DFT-PBE run on DyPdSn in P-62m (remark: 4f moments left out) finished: net spin moment = 0.0 μB/atom
DFT-PBEsol run on Na2C3O7 in P-1, #2 finished: formation energy = -1.5 eV/atom
DFT-PBE run on Li2HgCdO2BrCl in Pmma finished: mean atomic volume = 19 Å3/atom
DFT-r2SCAN run on Cs2AgH3 in C2/m finished: calculated direct band gap = 2.30 eV
r2SCAN+rVV10 run on Si2ON2 in Imm2, #44 finished: mass density = 2.82 g/cc [expt.: Si2ON2 (orthorhombic, Cmc21): density 2.81 g/cm³ (theoretical density)]
DFT-PBE run on SnNiMgGd in F-43m, #216 finished: calculated energy band gap = 0.0 eV
DD-r2SCANH run on LiF·2H2O in I-42d, #122 finished: calculated energy band gap = 12.0 eV
r2SCAN+rVV10 run on Cd3Mg2S5 in I-4m2, #119 finished: net spin moment = 0.0 μB/atom